Calculated properties

## rhombohedral antimony telluride (No. 166), interstitial Co
r2SCAN+rVV10 results
remark: this charge state isn't settled
nearest-neighbour Co–Te distance, charge state +1: 2.77 Å
nearest-neighbour Co–Sb distance, charge state -1: 2.50 Å